Simulation summary

A surface Hf atom (bonded to 6 O, and to N of the adsorbate; 1.1 Å below the adsorbate-free surface's top heavy atom) beside intact adsorbed NF3 on pristine (-111) facet of m-HfO<sub>2</sub> (coverage 0.76 × 10¹⁴ cm⁻²) was studied in PBEsol ΔSCF on r²SCAN+rVV10 geometries (remark: its lab check passed, but had no case like this; at best metastable, as a reacted form is lower; less sure for a transition metal in a compound), where its Hf 4f7/2 BE shift from the substrate signal equals 0.24 eV.